Simulation summary

crystal, symmetry, theory, "near-Fermi-level density of states (DOS, window half-width ≈ 0.4 eV) [states/eV per atom]"
La₃SnO, Pm3̄m, HSE12s, 0.786
WTaAl₁₀, P312, SG4, 0.393